Calculated properties

[HSE06] cubic O3SrTi in Pm-3m, no. 221, silver-on-titanium substitution, with the pure elements as reservoirs (remark: a hybrid suits this metal reservoir poorly; not checked against measurements): E_form (E_F at midgap) = 11.69 eV, stable charge state q at midgap E_F = -2 e, defect formation energy ΔH_D,q (q = +1, E_F = E_V) = 11.75 eV, defect formation energy ΔH_D,q (q = -1, E_F = E_V) = 13.57 eV, defect formation energy ΔH_D,q (q = -2, E_F = E_V) = 15.02 eV, defect formation energy ΔH_D,q (q = -3, E_F = E_V) = 17.08 eV
[rev-vdW-DF2] solid nickel formation via NiCl2(g) + 1/2 N2H4(g) → Ni(s) + 1/2 N2(g) + 2 HCl(g) (remark: this method missed its lab check, putting depositions too far uphill): reaction energy from total electronic energies = -1.53 eV, free energy of reaction, ΔG_r, at 200 °C and a partial pressure of 1 bar for each gas = -2.23 eV, free energy of reaction, ΔG_r, at 300 °C and a partial pressure of 1 bar for each gas = -2.33 eV, free energy of reaction, ΔG_r, at 400 °C and a partial pressure of 1 bar for each gas = -2.43 eV
[RPBE//r2SCAN+rVV10] ZrF4 (β polymorph), (100) surface, ligand transfer F* + AlCl(CH3)2 → Cl* + AlF(CH3)2, which hands Cl to a top Zr atom (originally bonded to 6 F), 1.54 nm² cell (remark: not checked against measurements): ΔE_min of the bound states found relative to the separated reactants = -0.42 eV, ΔE_reaction, most strongly bound state found to noninteracting products = 0.60 eV
[PBEsol on HSE06 geometries] wurtzite GaN, cadmium-on-gallium substitution neighboring a calcium-on-gallium substitution, charge -1, spin 1/2, about Cs symmetry, nucleus: Ga with 4 N at 1.94 to 1.96 Å, 3.34 Å from the atom with the most spin: C_Q(⁶⁹Ga) = 3.80 MHz, spin density integrated over the atom's Voronoi cell = -0.001 electrons
[r2SCAN on HSE06 geometries] anatase O2Ti, yttrium-on-titanium substitution neighboring an aluminum-on-titanium substitution, charge -1, spin 1/2, about Cs symmetry, nucleus: O with 3 Ti at 1.92 to 2.00 Å, 2.69 Å from the atom with the most spin, mean of 2 alike (remark: this charge is never the stable one; in a test radical the isotropic part was over 25% off the all-electron value): isotropic hyperfine parameter a for ¹⁷O = -10.9 MHz, ¹⁷O anisotropic hfi parameter (A∥ − a)/2 = -7.24 MHz
[r2SCAN on HSE06 geometries] monoclinic O2Zr in P2_1/c, no. 14, interstitial hydrogen atom neighboring a niobium-on-zirconium substitution, charge +1, spin 1/2, about C1 symmetry, nucleus: Zr with 7 O at 2.05 to 2.26 Å, 3.54 Å from the atom with the most spin (remark: hardly checked against measurements for such a metal; the isotropic part is numerically unsure by about 3 MHz; the isotropic part lacks core polarization; in a test radical the isotropic part was over 25% off the all-electron value): isotropic hyperfine parameter a for zirconium-91 = -5.33 MHz
[r2SCAN+rVV10] a single Zr adatom at an A step (with a square microfacet) of Co(0001): E_step − E_terrace (adatom at the lower step edge) = -0.577 eV
[HISS] V_Si near the 4H-SiC/SiO2 interface, SiO2 on both polar faces, 0.7 Å into the 4H-SiC from interface 1, the Si face, (0001), of 4H-SiC against SiO2 (remark: one site in one model; a metastable level in HSE06; includes a wider rearrangement of the stack; its rebonding leaves an atom further out short of a bond; a broken-symmetry spin state; the same calculation in HSE06 missed its lab check): E(-1/-2) − E_V in terms of the 4H-SiC valence band edge = 2.63 eV
[harmonic transition-state theory on r2SCAN+rVV10//rev-vdW-DF2] the reaction AlH2(CH2CHCH2)* → AlH2* + CH2CHCH2* on Al-terminated NiAl(100) (remark: the same calculation in rev-vdW-DF2 missed its lab check on barriers; the saddle has no imaginary mode on a rigid slab; the barrier may be too low, as DFT didn't follow the whole path): log10(k_1/s⁻¹), forward step, T = 200 °C = 9.6, log10(k_1/s⁻¹), forward step, T = 300 °C = 10.2, log10(k_1/s⁻¹), forward step, T = 400 °C = 10.6, log10 of the reverse reaction rate per site in s⁻¹ at unit coverages and 300 °C = 6.1, log10 of the reaction probability per gas-surface collision at 300 °C = 0.0
[rev-vdW-DF2] bare RuO2(110), ordered monolayer of the thiol C12H26S (R-SH → RS* + H*, R = dodecyl, H* on a surface anion), 5.1 molecules per nm², 2 per cell (remark: this kind of calculation missed its lab check; r2SCAN+rVV10's magnetism here may be an artefact; such tilts were far too large; a packing that reacted further is lower, so the layer may not last; without spin, though the layer may be magnetic): average tilt of the tails away from the perpendicular to the surface = 10.5 °
[r2SCAN molecular dynamics] fluorinated α-Al2O3(0001) with 5.1 terminal F and 5.1 bridging F per nm², recoil ejection of AlF2 from the surface, kick along the outward normal to the group AlF2 as a whole with ligands that it shared with its neighbours, which has 2 Al-O and 2 F-Al bonds to the surface and whose Al lies 1.61 Å below the highest atom, 1.37 nm² cell at 0 K, one trajectory after a recoil of 14.82 eV: potential energy change at 8.11 fs = 1.82 eV, potential energy change at 16.72 fs = 4.63 eV, potential energy change at 27.32 fs = 7.05 eV, potential energy change at 40.53 fs = 8.63 eV, potential energy change at 54.21 fs = 9.68 eV, potential energy change at 72.61 fs = 10.73 eV
[PW6B95-D3(BJ)//ωB97X-D3(BJ)] the reactant complex of the gas-phase abstraction Ru(acac)3 + CH3 → Ru(CH3C(O)CHC(CH2)O)(acac)2 + CH4, triplet; acac: acetylacetonate (remark: not checked against measurements): ΔH_298 with respect to the isolated reactants = -9.2 kJ mol⁻¹
[G0W0@ωB97X-D3(BJ)//ωB97X-D3(BJ)] gaseous NbF5(NCMe), name: (acetonitrile)pentafluoroniobium (remark: not checked against measurements): ionization energy of occupied level 7, counted from the highest, degenerate levels grouped = 16.4 eV, ionization energy of occupied level 8, counted from the highest, degenerate levels grouped = 17.0 eV, ionization energy of occupied level 9, counted from the highest, degenerate levels grouped = 17.5 eV, ionization energy of occupied level 10, counted from the highest, degenerate levels grouped = 17.5 eV, ionization energy of occupied level 11, counted from the highest, degenerate levels grouped = 19.0 eV, ionization energy of occupied level 12, counted from the highest, degenerate levels grouped = 26.5 eV
[optB88-vdW//rev-vdW-DF2] CH3F* on Al-terminated D0₂₃ (tI16) ZrAl3(110) (remark: the same calculation in rev-vdW-DF2 missed its lab check on binding energies): Gibbs free energy change on adsorption (harmonic) at 200 °C and 10 Pa = 0.71 eV, Gibbs free energy change on adsorption (harmonic) at 300 °C and 10 Pa = 0.91 eV, Gibbs free energy change on adsorption (harmonic) at 400 °C and 10 Pa = 1.10 eV
[r2SCAN+rVV10] Cl diffusion along the coincidence interface of Cu(111) with two sheets of 2H-MoS2, matched at 19:12 surface cells, rotated by 6.6°, MoS2 strained by -0.2% and -0.2% (remark: the same calculation in r2SCAN missed its lab check; an idealized interface): segregation energy relative to the most stable site in bulk Cu (negative = favourable) = -1.54 eV
[ωB97M-V//ωB97X-D3(BJ)] ligand redistribution TiF4(g) + In(CH3)3(g) → Ti(CH3)F3(g) + In(CH3)2F(g): κ_Eckart (highest TS, 100 °C) = 1, κ_Eckart (highest TS, 200 °C) = 1, κ_Eckart (highest TS, 300 °C) = 1, κ_Eckart (highest TS, 400 °C) = 1